At the r²SCAN+rVV10 level, P-3m1 NiTe2(0001) on Cmcm BaZnOS(001) shows a shortest nearest-neighbour distance across the interface of 3.38 Å and an interfacial dipole energy of 0.609 eV. According to r²SCAN+rVV10, P6_3/mmc Co(0001) on P-3m1 Li2CeN2(0001) has a shortest nearest-neighbour distance across the interface of 2.65 Å and an interfacial dipole energy of 2.40 eV. At the r²SCAN+rVV10 level, Pnma Co2Si(100) on I4/mmm Ca2ZnN2(001) shows a shortest nearest-neighbour distance across the interface of 1.81 Å and an interfacial dipole energy of 2.83 eV. According to r²SCAN+rVV10, Pm-3m AuZn(110) on C2/c Bi2Se3O10(100) has a shortest nearest-neighbour distance across the interface of 1.88 Å and an interfacial dipole energy of -0.585 eV. At the r²SCAN+rVV10 level, Im-3m Fe(111) on R-3m RbSmO2(0001) shows a shortest nearest-neighbour distance across the interface of 3.78 Å and an interfacial dipole energy of 2.24 eV. At the r²SCAN+rVV10 level, Fd-3m Si(111) on Fm-3m LiF(100), lattice match 2 shows a shortest nearest-neighbour distance across the interface of 1.80 Å. At the r²SCAN+rVV10 level, I4/mcm CuAl2(211) on Fm-3m LaN(100) shows a shortest nearest-neighbour distance across the interface of 1.86 Å and an interfacial dipole energy of 1.91 eV. At the r²SCAN+rVV10 level, Pm-3m SrTl(110) on P-3m1 Sm2O2Se(01-11) shows a shortest nearest-neighbour distance across the interface of 2.44 Å and an interfacial dipole energy of 0.0873 eV.